Computed values

At the RPBE ΔSCF on r²SCAN+rVV10 geometries level, a surface Mo atom (bonded to H and 10 Mo; level with the adsorbate-free surface's top heavy atom; one of 4 alike) beside reacted SiH2I2 (split into Si (on Mo), 2 × H (on Mo) and 2 × I (on Mo)) on pristine molybdenum (110) substrate (θ = 0.89 nm⁻²) (remark: its lab check passed, but had no case like this; other products may be lower) shows a Mo 3d5/2 binding energy (referenced to the Fermi level, calibrated to one measured line) of 227.73 eV and a Mo 3d5/2 binding energy shift relative to the substrate peak of -0.17 eV.